LDA gives GaAlBeTe₃Se (space group P1, No. 1) (remark: doubtful: it includes the strain energy of another functional's geometry) a mixing energy relative to BeAl₂Te₃Se and BeGa₂Te₃Se in the P1 structure of 2.216 meV per atom.